Simulation summary

At the r²SCAN level, monoclinic Sc<sub>4</sub>Te<sub>3</sub>SeS<sub>3</sub> [C2, #5] shows a mass per unit volume of 4.576 g cm⁻³, an average nearest-neighbor distance ⟨d<sub>NN</sub>⟩ of 2.632 Å, a lattice parameter a of 6.448 Å, a unit-cell parameter b of 13.29 Å, a c-axis lattice parameter of 6.463 Å and a β (conventional cell) of 104.7 °.

According to r²SCAN, hexagonal AgLi<sub>2</sub>As [P6<sub>3</sub>/mmc, #194] has a mass per unit volume of 4.793 g cm⁻³, an average nearest-neighbor distance ⟨d<sub>NN</sub>⟩ of 2.596 Å, a lattice parameter a of 4.482 Å, a c-axis lattice parameter of 7.834 Å and a ⟨d⟩ from the Ag site to its 3 NNs of 2.588 Å.

At the SevenNet-l3i5 (machine-learned potential) level, La6Zn4AlSi [I4/mmm] shows a softest optical mode frequency at q = 0 (negative if unstable) of 50.00 cm⁻¹.

At the CAM-B3LYP level, orthorhombic AlIn<sub>3</sub>As<sub>2</sub>Sb<sub>2</sub> [Cmm2, #35] (-1% strain applied along the [010] axis) shows a calculated energy gap of 2.84 eV.

According to MS1, rhombohedral Al<sub>2</sub>Ga<sub>3</sub>AsSb<sub>4</sub> [R3m, #160] has a DOS within ~0.2 eV of E<sub>F</sub> of 0.032 states/eV per atom.

At the GGA-PBEsol level, monoclinic ThBaRb<sub>2</sub>Se<sub>4</sub> [P2/m, #10] (remark: doubtful) shows a hole eff. mass (directional harmonic avg.) of 0.873 m₀.

According to LDA, Cs4BeSb2 [R-3m] has an atomic volume of 45.2 A^3/atom.

According to r2SCAN+rVV10, monoclinic ReMoTiS<sub>6</sub> [Cm, #8] (at p = 3 GPa) has an atomic volume of 17.1 A^3/atom.

At the GGA-PBEsol level, tetragonal Lu<sub>3</sub>Si<sub>2</sub>N<sub>3</sub>O<sub>4</sub> [I-4m2, #119] shows a softest optical mode frequency at q = 0 (negative if unstable) of 64.08 cm⁻¹.

At the r²SCAN level, tetragonal Pd<sub>2</sub>BaP<sub>2</sub> [I4/mmm, #139] shows a calculated energy gap of 0.00 eV.

According to r2SCAN+D3(BJ)-ATM, rhombohedral Zn<sub>4</sub>CdS<sub>2</sub>Se<sub>3</sub> [R3m, #160] has an average electronic part of the relative permittivity of 6.047 and a n<sub>∞</sub> (orientational average) of 2.459.

According to LDA, hexagonal BaLiAs [P-6m2, #187] has a bulk elastic modulus of 41 GPa.

According to HSE, cubic RuMoNb<sub>2</sub> [Fm-3m, #225] has an atomic volume of 16.0 A^3/atom.

At the HSE06+D3 level, orthorhombic sulfurous anhydride [Aea2, #41] (at p = 2 GPa) shows a calculated lowest direct band-gap energy E<sub>dir</sub> of 4.991 eV.

At the LDA level, hexagonal CuAuCa<sub>2</sub>P<sub>2</sub> [P-6m2, #187] (remark: doubtful: it includes the strain energy of another functional's geometry) shows a formation energy per atom of -0.92 eV per atom.

According to LDA, monoclinic CSi<sub>3</sub> [C2/m, #12] has a DOS within ~0.2 eV of E<sub>F</sub> of 0.127 states/eV per atom.

According to rev-vdW-DF2, trigonal Al<sub>3</sub>N<sub>2</sub>P [P3m1, #156] (remark: without LO-TO splitting) has an ω<sub>max</sub>(Γ) of 697 cm⁻¹.

At the r²SCAN level, tetragonal magnesium germanium diphosphide [P-4m2, #115] (-1.5% strain along the [100] axis, no transverse cell relaxation) shows a softest optical mode frequency at q = 0 (negative if unstable) of 104.7 cm⁻¹.

According to r2SCAN+rVV10, Ag2CdPbSe2Te2 [Fmm2] has a calculated energy gap of 0.00 eV.

At the DD-RSH-CAM level, As4Se3 [Pnma] shows a calculated energy gap of 2.32 eV.

At the r²SCAN level, tetragonal In<sub>2</sub>Pd [I4/mcm, #140] shows a bulk elastic modulus of 87 GPa.

At the MACE-MPA-0 (machine-learned potential) level, hexagonal Al<sub>6</sub>Ga<sub>2</sub>Mn [P-62m, #189] (remark: without LO-TO splitting) shows an ω<sub>max</sub>(Γ) of 298 cm⁻¹.

At the MS-PBEl level, cubic Hf<sub>4</sub>N [Pm-3m, #221] shows a DOS within ~0.2 eV of E<sub>F</sub> of 0.847 states/eV per atom.

At the GGA-PBEsol level, orthorhombic TiZrSi<sub>2</sub> [Pmn2<sub>1</sub>, #31] shows a DOS within ~0.2 eV of E<sub>F</sub> of 0.296 states/eV per atom, a G<sub>VRH</sub> of 101.8 GPa, a Hill-averaged Young's modulus of 250.0 GPa, a polycrystalline Poisson's ratio ν (Hill average) of 0.228, a v<sub>L</sub> (polycrystal) of 7.530 km s⁻¹ and a S-wave velocity of the polycrystalline material of 4.469 km s⁻¹.

According to GGA-PBEsol, tetragonal Cs<sub>2</sub>SeCl<sub>4</sub>Br<sub>2</sub> [I4/mmm, #139] ((001) in-plane biaxial strain of -3%) has a softest optical mode frequency at q = 0 (negative if unstable) of 38.51 cm⁻¹, an average electronic part of the relative permittivity of 3.944, a n<sub>∞</sub> (orientational average) of 1.986 and a n<sub>e</sub> − n<sub>o</sub> of 0.116.

At the GGA-PBEsol level, RbKZn2Bi2 [P-3m1] shows a mass per unit volume of 5.474 g cm⁻³, an average nearest-neighbor distance ⟨d<sub>NN</sub>⟩ of 3.060 Å, a lattice parameter a of 4.657 Å, a c-axis lattice parameter of 10.88 Å and a ⟨d⟩ from the Bi site to its 3 NNs of 2.689 Å.

According to vdW-DF-C09, trigonal Cu<sub>3</sub>O [P-31m, #162] (at p = 12 GPa) has an atomic volume of 10.0 A^3/atom.

According to r²SCAN, SrAuP [P-6m2] has a stiffness matrix element C13 of 32.65 GPa, a stiffness matrix element C33 of 103.6 GPa, a stiffness matrix element C44 of 31.61 GPa, a polycrystalline Poisson's ratio ν (Hill average) of 0.268, a v<sub>L</sub> (polycrystal) of 4.067 km s⁻¹ and a S-wave velocity of the polycrystalline material of 2.291 km s⁻¹.

According to GGA-PBEsol, cubic CaBa [Fd-3m, #227] (lattice parameters set to BaSr values) (remark: doubtful) has a mean free path of electrons at 300 K of 7.105 nm.

At the QSGW level, trigonal lithium indium ditelluride [P-3m1, #164] (+1.5% strain applied along the [11-20] axis) shows a calculated energy gap of 1.02 eV. Experiment gives unstrained LiInTe2 (tetragonal, I-42d) a band gap of 1.5 eV (direct).

At the r2SCAN+rVV10 level, tetragonal Ag<sub>3</sub>LiRu<sub>2</sub>Sc<sub>6</sub> [I4mm, #107] shows an atomic volume of 18.5 A^3/atom.

According to MACE-MPA-0 (machine-learned potential), orthorhombic Sn<sub>3</sub>PbTe<sub>4</sub> [Cmmm, #65] has a formation energy per atom of -0.34 eV per atom.